Calculated properties

r²SCAN+U predicts that Sr3Ti4O11 in Cccm has a volume of 11.9 Å³/atom.
DFT-HSE06 predicts that Cu3Sc2AlO6 in P-3m1 has a calculated least direct gap of 3.64 eV.
DFT-r2SCAN gives ordered Ba0.5Sr0.5O in R-3m a bulk modulus of 83 GPa.
DFT-r2SCAN predicts that WFe6Ga2 in P-31m has a net moment of 1.53 μB/atom.
r²SCAN+U predicts that WO3 in P6/m has a net moment of 0.00 μB/atom.
the study of adsorption in HSE06 (starting from r²SCAN's structures) gives the Ba2VS4 (001) surface in Pnma (slab: large) an adsorption energy of H by HSE06 of -0.13 eV.
DFT-r2SCAN predicts that Sr16CuHf15O45F3 in R3 has a density of 7.42 g/cm³, an energy above competing phases of 42 meV/atom and a cohesive energy of 6.82 eV/atom.
DFT-HSE06 gives YHfNbO6 in P2/c a calculated least direct gap of 5.35 eV and a calculated band gap with spin-orbit coupling of 5.17 eV.